First-principles data

With r2SCAN meta-GGA, we obtain for O vacancy in the vicinity of the a-InGaZnO$_4$/a-SiO$_2$ interface (model no. 2) (5.4 Å into the amorphous SiO2 from interface 1, total charge 0, reaction: Si-Si + HCl → Si-Cl + H-Si) (remark: one path at one site in one model; may include a change elsewhere in the stack; only H's modes are counted; not checked against measurements) a ZPE correction to E$_a$,fwd with ordinary hydrogen (protium) of -0.051 eV, a zero-point energy contribution to the forward reaction barrier for deuterium of -0.036 eV, a change in reverse barrier height due to zero-point energy, H case of -0.101 eV, a ΔZPE of the reverse barrier with deuterium of -0.072 eV, a change in reaction energy due to zero-point energy, for hydrogen of 0.050 eV and a change in reaction energy due to zero-point energy, deuterated of 0.035 eV.
With r2SCAN meta-GGA, we obtain for near-interface oxygen vacancy in a-Al$_2$O$_3$/a-InGaZn$_4$O$_7$ (1.9 Å into the amorphous Al2O3 from interface 1, total charge +2, reaction: H in the O vacancy + H on a nearby anion → the vacancy + H2) (remark: one path at one site in one model; the reactants have a lower arrangement; only H's modes are counted; not checked against measurements) a ZPE correction to E$_a$,fwd with ordinary hydrogen (protium) of -0.149 eV, a zero-point energy contribution to the forward reaction barrier for deuterium of -0.105 eV, a change in reverse barrier height due to zero-point energy, H case of -0.087 eV, a ΔZPE of the reverse barrier with deuterium of -0.062 eV, a change in reaction energy due to zero-point energy, for hydrogen of -0.062 eV and a change in reaction energy due to zero-point energy, deuterated of -0.044 eV.
Calculations on a dangling bond on a Ga atom back-bonded to two As and one O, near the interface between Al$_2$O$_3$ and In$_{0.5}$Ga$_{0.5}$As(001) terminated by cations (0.5 Å into the In0.5Ga0.5As from interface 2, the lower cation-terminated (001) face of In0.5Ga0.5As against Al2O3, total charge 0, reaction: Ga-H + H′2 → Ga-H′ + HH′) with r2SCAN meta-GGA (remark: one path at one site in one model; the reactants have a lower arrangement; only H's modes are counted; not checked against measurements) yield a ZPE correction to E$_a$,fwd with ordinary hydrogen (protium) of 0.010 eV, a zero-point energy contribution to the forward reaction barrier for deuterium of 0.007 eV, a change in reverse barrier height due to zero-point energy, H case of -0.047 eV, a ΔZPE of the reverse barrier with deuterium of -0.033 eV, a change in reaction energy due to zero-point energy, for hydrogen of 0.056 eV and a change in reaction energy due to zero-point energy, deuterated of 0.040 eV.
With r2SCAN meta-GGA, we obtain for a regular O atom near the interface of amorphous HfO2 on amorphous InGaZn4O7 (1.8 Å into the amorphous InGaZn4O7 from interface 1, total charge +1, reaction: O-H → H on another O, sought towards the channel's middle) (remark: one path at one site in one model; only H's modes are counted; not checked against measurements) a ZPE correction to E$_a$,fwd with ordinary hydrogen (protium) of -0.144 eV, a zero-point energy contribution to the forward reaction barrier for deuterium of -0.102 eV, a change in reverse barrier height due to zero-point energy, H case of -0.129 eV, a ΔZPE of the reverse barrier with deuterium of -0.092 eV, a change in reaction energy due to zero-point energy, for hydrogen of -0.015 eV and a change in reaction energy due to zero-point energy, deuterated of -0.011 eV.
Calculations on a Si DB with three O nearest neighbours near the interface of SiO$_2$/4H-SiC, polar faces (4.6 Å into the amorphous SiO2 from interface 1, the Si face, (0001), of 4H-SiC against SiO2, total charge 0, reaction: Si-H + NH3 → Si-NH2 + H2) with r2SCAN meta-GGA (remark: one path at one site in one model; an end point may not be fully relaxed; the path dips below its start; only H's modes are counted; not checked against measurements) yield a ZPE correction to E$_a$,fwd with ordinary hydrogen (protium) of -0.181 eV, a zero-point energy contribution to the forward reaction barrier for deuterium of -0.128 eV, a change in reverse barrier height due to zero-point energy, H case of 0.065 eV, a ΔZPE of the reverse barrier with deuterium of 0.046 eV, a change in reaction energy due to zero-point energy, for hydrogen of -0.246 eV and a change in reaction energy due to zero-point energy, deuterated of -0.174 eV.
Calculations on regular O atom near the a-HfO$_2$/a-InGa$_3$Zn$_2$O$_8$ interface (6.3 Å into the amorphous InGa3Zn2O8 from interface 1, total charge +1, reaction: O-H → H on another O, sought towards the channel's middle) with r2SCAN meta-GGA (remark: one path at one site in one model; only H's modes are counted; not checked against measurements) yield a ZPE correction to E$_a$,fwd with ordinary hydrogen (protium) of -0.120 eV, a zero-point energy contribution to the forward reaction barrier for deuterium of -0.085 eV, a change in reverse barrier height due to zero-point energy, H case of -0.121 eV, a ΔZPE of the reverse barrier with deuterium of -0.086 eV, a change in reaction energy due to zero-point energy, for hydrogen of 0.002 eV and a change in reaction energy due to zero-point energy, deuterated of 0.001 eV.
With r2SCAN meta-GGA, we obtain for an N vacancy near the interface of Si3N4 on the polar faces of GaN (0.8 Å into the GaN from interface 2, the N face, (000-1), of GaN against Si3N4, total charge +2, reaction: H in the N vacancy → the vacancy + H on a nearby anion) (remark: one path at one site in one model; only H's modes are counted; not checked against measurements) a ZPE correction to E$_a$,fwd with ordinary hydrogen (protium) of -0.077 eV, a zero-point energy contribution to the forward reaction barrier for deuterium of -0.055 eV, a change in reverse barrier height due to zero-point energy, H case of -0.201 eV, a ΔZPE of the reverse barrier with deuterium of -0.142 eV, a change in reaction energy due to zero-point energy, for hydrogen of 0.124 eV and a change in reaction energy due to zero-point energy, deuterated of 0.088 eV.
With r2SCAN meta-GGA, we obtain for an O vacancy near the interface of nitrided SiO2 on Si(001) (1.1 Å into the Si from interface 1, total charge 0, reaction: Si-Si + H2 → Si-H + H-Si) (remark: one path at one site in one model; only H's modes are counted; not checked against measurements) a ZPE correction to E$_a$,fwd with ordinary hydrogen (protium) of -0.084 eV, a zero-point energy contribution to the forward reaction barrier for deuterium of -0.060 eV, a change in reverse barrier height due to zero-point energy, H case of -0.125 eV, a ΔZPE of the reverse barrier with deuterium of -0.089 eV, a change in reaction energy due to zero-point energy, for hydrogen of 0.041 eV and a change in reaction energy due to zero-point energy, deuterated of 0.029 eV.
Calculations on a Si dangling bond backed by two Si and one O near the SiO$_2$/Si$_{0.75}$Ge$_{0.25}$(001) interface, with the Si$_{0.75}$Ge$_{0.25}$ strained to Si (0.7 Å into the Si0.75Ge0.25 from interface 2, total charge +1, reaction: Si-H + H in a bond of the channel → bare Si + H2) with r2SCAN meta-GGA (remark: one path at one site in one model; the H2 is bound to the site; only H's modes are counted; the same calculation in HSE06 missed its lab check) yield a ZPE correction to E$_a$,fwd with ordinary hydrogen (protium) of -0.139 eV, a zero-point energy contribution to the forward reaction barrier for deuterium of -0.099 eV, a change in reverse barrier height due to zero-point energy, H case of -0.132 eV, a ΔZPE of the reverse barrier with deuterium of -0.093 eV, a change in reaction energy due to zero-point energy, for hydrogen of -0.008 eV and a change in reaction energy due to zero-point energy, deuterated of -0.006 eV.